Calculated properties

When HfGe<sub>4</sub>SiN<sub>8</sub> [C2/m] (uniaxially strained by -2.25% along [001]) is calculated with HSE06@PBE, the calculated minimum direct band gap is 2.227 eV.
When alpha-silicon nitride [P31c] (under biaxial strain of +2% in the (0001) plane) is calculated with LDA, the elastic strain energy is 12.38 meV/atom and the average in-plane stress (tensile positive) is 9.342 GPa.
When sodium nitrite [Imm2] (+1.5% shear, axes [001] and [100]) is calculated with PBEsol, the elastic strain energy is 0.048 meV/atom and the shearing stress (τ) is 0.075 GPa.
When Al<sub>4</sub>B<sub>4</sub>N<sub>7</sub>As [Pmm2] is calculated with LDA (remark: doubtful: it includes the strain energy of another functional's geometry), the formation enthalpy is -0.8 eV per atom.
We ran PBEsol on Bi<sub>3</sub>Sb<sub>2</sub>Te<sub>5</sub> [R-3m] (pressure: 6 GPa) and found that its volumetric change is -10.69 %.
When FeTeS [Pmn2<sub>1</sub>] is calculated with PBEsol (remark: without LO-TO splitting), the highest Γ-point phonon frequency is 362 1/cm.
When TaW<sub>3</sub> [P2/m] is calculated with EAM (force field), the V/N is 16 Å^3/atom.
When PbZrSr<sub>2</sub>O<sub>6</sub> [P4/mmm] is calculated with PBE, the crystal density is 6.273 g/cm^3, the mean nearest-neighbour distance is 2.269 angstrom, the lattice constant a is 4.232 angstrom, the c-axis length is 8.419 angstrom and the mean bond length between the Zr site and its 6 nearest neighbours is 2.097 angstrom.